We ran r2SCAN-D4//ωB97X-D3(BJ) on gaseous ZrHCl2 (name: dichlorohydridozirconium) (remark: not checked against measurements; a ground state's spin is unsure) and found that its electron affinity (adiabatic) is 1.33 eV and its anion vertical detachment energy is 1.51 eV.
When gaseous Si(SiH3)Cl3 (name: trichloro(silyl)silane) is calculated with CCSD(T)//ωB97X-D3(BJ) (remark: not checked against measurements), the electron affinity (adiabatic) is 0.52 eV and the anion vertical detachment energy is 2.73 eV.
When gaseous Si(CH2SiMe3)Cl3 (name: trichloro(trimethylsilylmethyl)silane) is calculated with PBE0-D3(BJ)//ωB97X-D3(BJ) (remark: this method's mean absolute error is over its lab check's limit), the electron affinity (adiabatic) is 0.41 eV.
When gaseous Al(OH)3 (name: trihydroxoaluminium) is calculated with B2GP-PLYP-D3(BJ)//ωB97X-D3(BJ) (remark: not checked against measurements; the ion is at best metastable), the electron affinity (adiabatic) is -0.03 eV and the anion vertical detachment energy is 0.89 eV.
When gaseous SiH3(NCO) (name: (isocyanato)silane) is calculated with B2GP-PLYP-D3(BJ)//ωB97X-D3(BJ) (remark: not checked against measurements; the ion is at best metastable), the electron affinity (adiabatic) is -0.47 eV and the anion vertical detachment energy is 1.21 eV.
We ran B2GP-PLYP-D3(BJ)//ωB97X-D3(BJ) on gaseous ZnMe(OtBu) (name: (tert-butoxo)(methyl)zinc) (remark: not checked against measurements; the ion is at best metastable) and found that its electron affinity (adiabatic) is -0.24 eV and its anion vertical detachment energy is 0.78 eV.
When gaseous tBu-amd (name: the neutral radical of the N,N'-di-tert-butylacetamidinato ligand) is calculated with ωB97M-V//ωB97X-D3(BJ), the electron affinity (adiabatic) is 1.97 eV.
We ran r2SCAN-D4//ωB97X-D3(BJ) on gaseous SeHCl (name: chlorohydridoselenium) (remark: this method's mean absolute error is over its lab check's limit) and found that its electron affinity (adiabatic) is 1.86 eV.
When gaseous [LiH]2 (name: lithium hydride dimer) is calculated with PBE0-D3(BJ)//ωB97X-D3(BJ) (remark: not checked against measurements; the ion is at best metastable), the EA_ad (rearranged anion structure) is 0.15 eV and the vertical photodetachment energy of the anion in its rearranged form is 1.13 eV.
When gaseous B(CF3)2 (name: bis(trifluoromethyl)boron) is calculated with r2SCAN-D4//ωB97X-D3(BJ) (remark: not checked against measurements; a ground state's spin is unsure), the electron affinity (adiabatic) is 2.29 eV and the anion vertical detachment energy is 2.59 eV.
We ran B2GP-PLYP-D3(BJ)//ωB97X-D3(BJ) on gaseous Zn(NEtMe)2 (name: bis(ethylmethylamido)zinc) (remark: not checked against measurements; the ion is at best metastable) and found that its electron affinity (adiabatic) is -0.16 eV and its anion vertical detachment energy is 1.01 eV.
We ran r2SCAN-D4//ωB97X-D3(BJ) on gaseous AlH2(nPr) (name: dihydrido(propyl)aluminium) (remark: not checked against measurements) and found that its electron affinity (adiabatic) is 0.43 eV and its anion vertical detachment energy is 1.06 eV.